DFT results

Fe4CoRh3 (space group P4/mmm) by HSE06 -> calculated energy band gap 0.00 eV
TiFeCo2Ir2Ga2 (space group P-4m2) by r2SCAN -> calculated energy band gap 0.00 eV
CrTh2N3 (space group Immm) by HSE06 -> calculated energy band gap 0.00 eV
BaSrSeS (space group R3m) by HSE06 -> calculated energy band gap 2.98 eV